compound; space group; case; theory; result
YPdSi; P63/mmc; -; PET-OMat-S (machine-learned potential); formation energy -0.95 eV per atom
V2CoNi3; P4/mmm; -; GGA-PBEsol; calculated band gap 0.00 eV
VAu3; Pm-3m; on the lattice of VRh3; r²SCAN; "elastic constant C12 442.4 GPa; elastic constant C44 125.8 GPa; largest spin moment on one atom 2.701 μB; Poisson's ratio (Hill average) 0.430"
Ir4Ag3; I4/mmm; -; vdW-DF-cx; density of states within about 0.2 eV of the Fermi level 0.694 states/eV per atom